{"compound": "silver aluminium oxide", "space_group": "P6_3/mmc, No. 194", "method": "HSE12", "computed widest gap near the Fermi level [eV]": 3.393, "computed gap between filled and empty levels [eV]": 3.393, "observed": "AgAlO2 (β, cristobalite type): band gap 2.83 eV"}
{"compound": "La3NPSb", "space_group": "P2_1/m, No. 11", "system": "(010)-oriented surface, 12.9 Å thick film", "method": "r²SCAN+SOC", "computed smallest direct gap [eV]": 0.574}
{"compound": "TiY8", "system": "film with its surfaces parallel to the (100) planes, around 10 Å thick, {110} surface in the parent cubic setting", "method": "DFT-HSE06", "computed band gap [eV]": 0.00}
{"compound": "Ir3Mo", "space_group": "P6_3/mmc, No. 194", "system": "substitutional Y impurity at the Ir site, 1 of 18 replaced", "method": "r²SCAN+SOC", "remark": "doubtful: it includes the strain energy of another functional's geometry", "substitution energy [eV]": 1.73}
{"compound": "SnAu3Ag", "space_group": "C2/c, No. 15", "system": "(001)-oriented surface, 9.7 Å thick film", "method": "DFT-HSE06", "remark": "doubtful: the cells may differ in a second way, such as a distortion that only some of them made, so their differences needn't come from the stated change", "density of states within about 0.2 eV of the Fermi level [states/eV per atom]": 0.250}
{"compound": "Mo2Nb3", "space_group": "I4/mmm, No. 139", "system": "substitutional Mn impurity at the Mo site, 1 of 10 replaced", "method": "DFT-r2SCAN", "density of states within about 0.4 eV of the Fermi level [states/eV per atom]": 0.749}
{"compound": "magnesium tetraboride", "space_group": "Pnma, No. 62", "system": "(001)-oriented surface, 14.8 Å thick film", "method": "HSE12s", "computed band gap [eV]": 0.00}
{"compound": "Al4Cu7CoMn4", "space_group": "P-43m, No. 215", "method": "DFT-r2SCAN", "density of states within about 0.4 eV of the Fermi level [states/eV per atom]": 0.364, "spin polarisation near the Fermi level [%]": -15.24, "largest spin moment on one atom [μB]": 3.679}
{"compound": "Zn4CdTe5", "space_group": "I-4, No. 82", "system": "(100)-oriented surface, 9.7 Å thick film", "method": "DFT-PBEsol", "computed band gap [eV]": 1.40}
{"compound": "Y2Hf2Ir3", "space_group": "R-3m", "system": "(10-11) surface, 7.8 Å film", "method": "HISS", "work function [eV]": 3.02}
{"compound": "CaGeSeO6", "space_group": "P312, No. 149", "system": "(11-20)-oriented surface, 4.9 Å thick film", "method": "DFT (LDA)", "electron affinity [eV]": 3.98}
{"compound": "ZnAuFe", "space_group": "P4/nmm, No. 129", "system": "substitutional Al impurity at the Fe site, 1 of 8 replaced", "method": "DFT-HSE06", "substitution energy [eV]": -0.36}